First-principles data

formula & space group & functional & result \\
\hline
LaBS3 & P21/m & r2SCAN & electron mass (along b) 0.59 m_e; electron mass (at 16° from [10−1]) 1.9 m_e; electron mass (along [101]) 2.6 m_e \\
Th2N2Se & P63/mmc & r2SCAN & electron mass (in the ab plane) 0.58 m_e; electron mass (along c) 0.71 m_e \\
KCu2Sc3Se6 & C2/m & r2SCAN & electron mass (at 3° from a) 0.49 m_e; electron mass (along b) 0.97 m_e; electron mass (at 3° from the normal to the ab plane) 6.6 m_e \\
Li4Nb3V3Sb2O16 & Cm & r²SCAN+U & electron mass (along b) 2.4 m_e; electron mass (along a) 9.2 m_e \\